Q: What does r²SCAN ΔSCF on r²SCAN+rVV10 geometries give for a surface Ta atom (bonded to 10 Ta, and to 2 O of the adsorbate; 0.1 Å above the adsorbate-free surface's top heavy atom) beside intact adsorbed HCOOH on bare Ta(110) surface (adsorption density 0.81 nm⁻²)?
A: The Ta 4f7/2 binding energy (referenced to the Fermi level, calibrated to one measured line) is 22.38 eV, the XPS chemical shift of Ta 4f7/2 from the substrate component is 0.81 eV, the Ta 4f7/2 core-level shift excluding final-state screening, relative to the same line of the substrate is 0.94 eV and the final-state contribution to the Ta 4f7/2 core-level shift relative to the substrate peak is -0.13 eV.

Task: estimate the PBEsol ΔSCF on r²SCAN+rVV10 geometries result for a surface Ta atom (bonded to 3 N, and to O and C of the adsorbate; level with the adsorbate-free surface's top heavy atom; Ta-N 2.22 to 2.26 Å, Ta-adsorbate O 2.22 Å, Ta-adsorbate C 2.25 Å) beside reacted acetic acid (split into C2H3O (on Ta), O (on Ta) and H (on Ta)) on bare θ-TaN(0001), ending in Ta (adsorption density 1.12 nm⁻²) (remark: its lab check passed, but had no case like this; the surface is metastable, as it has a lower form; its calibration, in a metal, may not carry over; other products may be lower).
Answer: Ta 4f7/2 binding energy (referenced to the Fermi level, calibrated to one measured line) 22.80 eV